Computed values

cubic diamond (carbon), substitutional vanadium, charge -1, 2 unpaired electrons, no free-carrier scattering
functional: r2SCAN + T-matrix and Boltzmann transport
remark: this method missed its lab check on dopants that give free carriers; leaves out scattering by the defect's spin or reorientation; rough, as it's largely extrapolated to long waves
lattice thermal conductivity at 300 K for a defect concentration of 1 × 10²¹ cm⁻³: 167 W/(m·K)

gaseous NbMe5, name: pentamethylniobium
functional: ωB97X-D3(BJ)
minimum Nb–C distance between central atom and ligand: 2.139 Å
longest Nb–C distance from the central atom to a ligand: 2.164 Å
smallest C–Nb–C valence angle: 81 degrees
maximum C-Nb-C angle: 134 degrees

F occupying the oxygen site in a-InGaZnO4, at an O site originally bonded to Ga at 1.86 Å, In at 2.17 Å, Zn at 2.18 Å, Zn at 2.19 Å, Fermi level at the conduction band minimum, against ½F2 and ½O2
functional: HSE06
remark: a learned potential made the glass; not checked against measurements; one site in one model
energy of formation for charge state +1: -0.88 eV
energy of formation for charge state -1: 0.27 eV

Ru_3 cluster on monolayer WSe2, lowest form found, unreacted with the surface
functional: PBEsol
remark: the same calculation in r2SCAN+rVV10 missed its lab check; rests on an intact structure that is metastable against reacting with the surface
E_(N−1) + E_1 − E_N (adsorbed clusters and isolated adatom): 2.47 eV

HF-promoted aqueous hydrolysis of the Si-Si bond of Si(OH)3-SiH3 (Si cluster model), 3 further explicit waters, etchant at 1 mol/L, associative path
functional: DLPNO-CCSD(T)/CBS//B3LYP-D4 plus ωB97M-V/SMD solvation
remark: this method missed its lab check; the change with temperature is unreliable
log₁₀(k_TST/s⁻¹) per bond (80 °C, [etchant] = 1 M): -6.5

gas-phase reaction e + TiCl3Br → TiCl3 + Br⁺ + 2e
functional: ωB97M-V//ωB97X-D3(BJ)
remark: not checked against measurements; unsure, as CCSD(T) disagrees
0 K thermochemical threshold energy: 14.56 eV

an interstitial O2 molecule in amorphous In-Ga-Zn oxide (In:Ga:Zn = 3:1:2), charge -1, as a superoxide ion, with O bonded to Zn at 1.94 Å, and O bonded to Zn at 2.03 Å, Zn at 2.14 Å
functional: r²SCAN
remark: a learned potential made the glass
d(O–O): 1.337 Å
maximum harmonic wavenumber ν̃_max of the defect atoms, host held fixed: 1106 cm^-1
mean QTAIM charge of those O atoms: -0.43 e

TaN(10-11) surface reaction H2O* → OH* + H* (ε phase, N-terminated slab)
functional: RPBE//rev-vdW-DF2
remark: not checked against measurements
ΔE_r (each adsorbed species calculated separately): -1.62 eV

C_O in the TiN(001)/a-SiO2/TiN(001) stack with 1.7 excess O per nm², 2.7 Å from the electrode's outer plane at interface 1, at a site bonded to 2 Si + 1 Ti, 8.6×10¹³ per cm²
functional: r²SCAN
remark: one site in one model; the defect moves or rebonds away from this site; includes another atom's leaving its site
number of electrons donated to the metal gate by the defect, Bader partitioning: -0.97
C–Si bond length, the shortest bond of the C atom: 1.74 Å
charge state of the C atom by Bader charge partitioning: -2.82 e

Ni(PF3)4/SiHCl3/H2 thermal ALD of NiSi2 (dosed in that order) on Si-terminated NiSi2(111), doses: 10 Pa for 2 s then 100 Pa for 10 s then 100 Pa for 10 s, with 5 s purges
functional: a mean-field microkinetic model on rev-vdW-DF2 (worse than guessing on published processes)
remark: this model missed its lab check; saturation is unsure, as dense layers rebuild the surface; no growth of NiSi2; that may be false, as this functional puts deposition too far uphill
net growth per cycle (GPC) of Ni at 100 °C: 0.00 atoms/nm²
net growth per cycle (GPC) of Si at 100 °C: 0.00 atoms/nm²
net growth per cycle (GPC) of Ni at 200 °C: 0.00 atoms/nm²
net growth per cycle (GPC) of Si at 200 °C: 0.00 atoms/nm²
net growth per cycle (GPC) of Ni at 300 °C: 0.00 atoms/nm²
net growth per cycle (GPC) of Si at 300 °C: 0.00 atoms/nm²

gas-phase reaction SiI(CH3)3 → Si(CH3)3 + I
functional: optB88-vdW//PBE0-D3(BJ)
remark: not checked against measurements
heat of reaction, ΔH, at 298 K: 323.8 kJ/mol

V_Pb at a (100) 180° domain wall in tetragonal PbTiO3, with a and b clamped to SrTiO3, charge -2, defect at (0, 0, 0) of the non-polar parent's cell, one defect per 65 Å² of wall, wall moving held flat
functional: PBEsol on r2SCAN+rVV10 geometries
remark: not checked against measurements
intrinsic domain-wall motion barrier (no defect) for the same wall area: 0.317 eV

hydroxylated monoclinic ZrO2(-111) surface (4.5 bridging OH/nm²), surface Zr atom (bonded to 6 O; 1.8 Å below the adsorbate-free surface's top heavy atom) beside reacted XeF2 (split into Xe (with no bond to the surface) and 2 × F (on Zr)), coverage 0.75 per nm²
functional: HSE06 ΔSCF on r2SCAN+rVV10 geometries
remark: its lab check passed, but had no case like this; other products may be lower; less sure for a transition metal in a compound
Zr 3d5/2 binding energy shift relative to the substrate peak: 0.01 eV

alpha-quartz SiO2 (P3221), N on O's site next to interstitial Cu, charge 0
functional: r²SCAN
mean Bader charge on 2 Si atoms at 2.1 Å from the defect centre: 3.22 e
mean Bader charge on 2 O atoms at 2.6 Å from the defect centre: -1.64 e
Bader charge on a single O atom at 2.8 Å from the defect centre: -1.59 e
Bader charge on a single O atom at 3.0 Å from the defect centre: -1.63 e
mean Bader charge on 3 O atoms at 3.1 Å from the defect centre: -1.64 e
Bader charge on a single O atom at 3.2 Å from the defect centre: -1.63 e

amorphous form of Ga2O3, Ga atom (bonded to 5 O at 1.85 to 2.13 Å), defect-free, quenched sample 2
functional: r2SCAN with semicore states
remark: such values missed their lab check; a learned potential made the glass
C_Q(⁷¹Ga): -19.1 MHz

the gas-phase dissociative ionization e⁻ + CF3SF5 → SF5CF2 + F⁺ + 2 e⁻, parent molecule: trifluoromethylsulfur pentafluoride
functional: r2SCAN-D4//ωB97X-D3(BJ)
remark: not checked against measurements
0 K thermochemical threshold energy: 22.63 eV

amorphous In-Ga-Zn oxide (In:Ga:Zn = 1:3:6), O atom (bonded to 1 Ga and 2 Zn; to 1 In, 1 Ga and 2 Zn without the defect; 2.91 Å from the defect) at interstitial H (charge -1; as H on metal; nearest metals Zn at 1.6 Å, Zn at 1.6 Å, In at 2.7 Å, Zn at 3.1 Å and Zn at 3.2 Å)
functional: r²SCAN
remark: such values missed their lab check; a learned potential made the glass; usually not the lowest form at this charge; includes a lasting rearrangement of the glass
¹⁷O quadrupolar coupling constant C_Q: 3.70 MHz
electric-field-gradient (EFG) asymmetry η: 0.58

N-covered Ru(0001) at a coverage of 5.3 N atoms/nm², starting from the clean surface, reaction NH3(g) → N(surface) + 3/2 H2(g), 0.76 nm² cell
functional: rev-vdW-DF2//r2SCAN+rVV10
remark: r2SCAN+rVV10 missed its lab check
mean reaction energy between zero coverage and this coverage: -0.09 eV

gaseous NbCl5(SMe2)
functional: PBE0-D3(BJ)
dipole moment of the molecule, μ: 4.55 D
HOMO level: -8.05 eV
calculated E_LUMO − E_HOMO: 4.26 eV
ZPVE: 222.5 kJ/mol
S°(298 K): 515 J/(mol K)
strongest IR band position (harmonic): 386 cm^-1

tetragonal P42/nmc HfO2 with Mg substituting 3.12% of the cation sites and charge-compensating vacancies on 1.56% of the O sites, clamped to the polar phase's (111) plane at +3% biaxial strain, in its own lowest orientation, one quasi-random Hf31MgO63 cell
functional: r2SCAN+rVV10
remark: the tetragonal cell is distorted, and is tetragonal only on average
Bader charge of Mg (average): 1.77 e
Bader charge of Hf (average): 2.73 e
Bader charge of O (average): -1.37 e

aqueous [Al(H2O)6]³⁺, octahedral, singlet
functional: B3LYP-D4/C-PCM with 12 explicit outer waters
mean Al–O(H2O) bond length: 1.909 Å
average number of solute–outer water hydrogen bonds with the solute as donor: 12
mean number of hydrogen bonds donated to the solute by outer-shell water molecules: 1

the gas-phase dissociative electron attachment e⁻ + MgH(OMe) → MgH + OCH3⁻
functional: PBE0-D3(BJ)//ωB97X-D3(BJ)
remark: not checked against measurements
0 K thermochemical threshold energy: 2.48 eV

titanium disilicide (Fddd, #70), freestanding 1.07-nm-thick (001)-oriented thin film, with a the shortest axis and c the longest, 5 atomic layers, with 5.1 F atoms/nm² adsorbed in an ordered layer on the top face, 300 K, current along [1-10]
functional: PBEsol on rescaled r2SCAN geometries
remark: not checked against measurements; for the clean film: functionals differ widely on its moments
ballistic conductance ratio G/G_clean (same crystallographic direction): 0.911

rocksalt MgO with 4 Mg replaced by Be in a supercell of 16 formula units, one quasi-random cell, (111) film at +1% biaxial strain, space group P1, pseudocubic axes a ≤ b ≤ c
functional: PBEsol on r2SCAN+rVV10 geometries
remark: not checked against measurements; for one orientation of the dopants
average beryllium Born charge along a: 1.84 e
mean Be BEC along b: 1.86 e
average Born effective charge of Be along the c axis: 1.80 e
average magnesium Born charge along a: 1.98 e
mean Mg BEC along b: 1.98 e
average Born effective charge of Mg along the c axis: 1.99 e